Calculations on Cd on Ga's site next to F on N's site in wurtzite GaN [P63mc] with r²SCAN yield a (+1/−1) defect level above the top of the valence band of 2.47 eV.